At the HSE06-D3(BJ)//r2SCAN+rVV10 level, the reaction PH3(g) → PH2* + H* (dissociative adsorption) at two neighbouring rebonded atoms at a step's foot (bare Si and bare Si) on otherwise H-passivated Si(001)-2×1 surface with rebonded SB steps (4.73 nm² cell) (remark: not checked against measurements) shows an adsorption energy before reaction (negative if bound) of -1.12 eV and a reaction energy (from the separated reactants to the product) of -2.68 eV. At the HSE06-D3(BJ)//r2SCAN+rVV10 level, the etch step (*O)3Si(CH3) + H2O(g) → (*O)3Si(OH) + CH4(g) (H2O replacing CH3) on a-SiO<sub>2</sub> with 4.1 Si-CH<sub>3</sub> groups/nm² (at the Si that starts bonded to O at 1.61, O at 1.64, O at 1.66 and C at 1.84 Å, whose 1.84 Å bond breaks, 1.45 nm² cell) (remark: not checked against measurements; one patch of a glass that a learned potential made; one site of one small amorphous model) shows an adsorption energy before reaction (negative if bound) of -0.37 eV.